Simulation summary

rigid-ion Morse (force field) gives ordered Si0.5Ge0.5O2 in P2_1/c (under biaxial strain of +2.25% in the (001) plane) an energy difference ΔE with respect to the unstrained lattice of 11.56 meV per atom and an avg. in-plane stress (+ = tension) of 8.728 GPa.

PET-OMat-S (machine-learned potential) gives high quartz (SiO2) (under uniaxial strain of +1.5% in the [1-100] direction, other dimensions fixed) an energy difference ΔE with respect to the unstrained lattice of 1.919 meV per atom and a uniaxial stress (tension positive) of 2.927 GPa.

DFT-PBEsol gives ordered SnSe0.5Te0.5 in P4/mmm (under biaxial strain of +1.5% in the (100) plane) an energy difference ΔE with respect to the unstrained lattice of 3.846 meV per atom and an avg. in-plane stress (+ = tension) of 1.411 GPa.

PBE+D3(BJ) gives Cs2NaAlCl6 in Fm-3m (-2% biaxial strain in the (001) plane) an energy difference ΔE with respect to the unstrained lattice of 3.983 meV per atom and an avg. in-plane stress (+ = tension) of -1.122 GPa.

DFT (LDA) predicts that hexagonal BN (-2.4% uniaxial deformation along [1-100]) has an energy difference ΔE with respect to the unstrained lattice of 13.87 meV per atom and a uniaxial stress (tension positive) of -21.30 GPa.

DFT-PBEsol predicts that LaYAl2O6 in I-42m (+1.6% uniaxial strain along [100], other dimensions held) has an energy difference ΔE with respect to the unstrained lattice of 2.790 meV per atom and a uniaxial stress (tension positive) of 5.402 GPa.

DFT-PBE gives Cu2InGaO4 in Pmma (under uniaxial strain of +4.5% in the [001] direction, other dimensions fixed) an energy difference ΔE with respect to the unstrained lattice of 13.91 meV per atom and a uniaxial stress (tension positive) of 7.587 GPa.

DFT-r2SCAN predicts that γ-Li3VO4 (under uniaxial strain of +3% in the [001] direction, other dimensions fixed) has an energy difference ΔE with respect to the unstrained lattice of 2.245 meV per atom and a uniaxial stress (tension positive) of 2.713 GPa.

GFN1-xTB (tight binding) gives GaAl2BP4 in Pm (-2% biaxial strain in the (001) plane) an energy difference ΔE with respect to the unstrained lattice of 6.273 meV per atom and an avg. in-plane stress (+ = tension) of -2.683 GPa.

PET-OMAD-S (machine-learned potential) gives wurtzite CdS in P63mc (+2.4% uniaxial strain along [0001], other dimensions held) an energy difference ΔE with respect to the unstrained lattice of 4.172 meV per atom and a uniaxial stress (tension positive) of 2.216 GPa.

MACE-MPA-0 (machine-learned potential) gives Mn2GaAl2Ge in P4mm (under biaxial strain of +0.8% in the (001) plane) an energy difference ΔE with respect to the unstrained lattice of 0.893 meV per atom and an avg. in-plane stress (+ = tension) of 1.188 GPa.

DFT-PBE predicts that Al2S3 in R-3c (under biaxial strain of +3% in the (0001) plane) has an energy difference ΔE with respect to the unstrained lattice of 19.25 meV per atom and an avg. in-plane stress (+ = tension) of 5.661 GPa.

DFT-r2SCAN predicts that C in Fd-3m (+4.5% uniaxial deformation along [001]) has an energy difference ΔE with respect to the unstrained lattice of 37.16 meV per atom and a uniaxial stress (tension positive) of 46.89 GPa.

DFT-PBEsol gives Mg2AsCl in R3m (+3% biaxial strain in (0001), no Poisson relaxation) an energy difference ΔE with respect to the unstrained lattice of 14.62 meV per atom and an avg. in-plane stress (+ = tension) of 2.816 GPa.

PET-OMat-S (machine-learned potential) predicts that CuInSe2 in P-4m2 (+3% uniaxial deformation along [001]) has an energy difference ΔE with respect to the unstrained lattice of 2.525 meV per atom and a uniaxial stress (tension positive) of 1.094 GPa.

DFT-PBE predicts that ZrHfO4 in P-4m2 (+1% biaxial strain in the (001) plane) has an energy difference ΔE with respect to the unstrained lattice of 3.662 meV per atom and an avg. in-plane stress (+ = tension) of 5.257 GPa.

DFT-PBE predicts that monoclinic ZrO2 in P21/c (+2.25% biaxial strain in the (001) plane, other dimensions held) has an energy difference ΔE with respect to the unstrained lattice of 16.52 meV per atom and an avg. in-plane stress (+ = tension) of 9.486 GPa.

rigid-ion Morse (force field) predicts that hexagonal BaTiO3 in P6_3/mmc (-1% uniaxial deformation along [1-100]) has an energy difference ΔE with respect to the unstrained lattice of 0.848 meV per atom and a uniaxial stress (tension positive) of -2.046 GPa.

DFT-PBEsol predicts that ordered Sc0.5Al0.5N in R3m (+1.5% biaxial strain in (10-10), no Poisson relaxation) has an energy difference ΔE with respect to the unstrained lattice of 6.458 meV per atom and an avg. in-plane stress (+ = tension) of 5.675 GPa.

PET-OMat-S (machine-learned potential) gives Hf5NbN6 in C2/m (under biaxial strain of -1.5% in the (001) plane) an energy difference ΔE with respect to the unstrained lattice of 6.975 meV per atom and an avg. in-plane stress (+ = tension) of -6.571 GPa.

MACE-MPA-0 (machine-learned potential) predicts that Pt3Cu in Pmmm (+1.2% uniaxial strain along [001]) has an energy difference ΔE with respect to the unstrained lattice of 1.182 meV per atom and a uniaxial stress (tension positive) of 2.050 GPa.

DFT (LDA) gives InSbSe3 in R3m (under biaxial strain of -1.5% in the (0001) plane) an energy difference ΔE with respect to the unstrained lattice of 3.551 meV per atom and an avg. in-plane stress (+ = tension) of -1.530 GPa.

rev-vdW-DF2 predicts that GaS in R-3m (-3% uniaxial strain along [1-100]) (remark: doubtful: it includes the strain energy of another functional's geometry) has an energy difference ΔE with respect to the unstrained lattice of 5.958 meV per atom.

PET-OMat-S+D3(BJ) (machine-learned potential) gives Al4TeSe2S in P3 (under biaxial strain of -1% in the (0001) plane) an energy difference ΔE with respect to the unstrained lattice of 1.725 meV per atom and an avg. in-plane stress (+ = tension) of -1.108 GPa.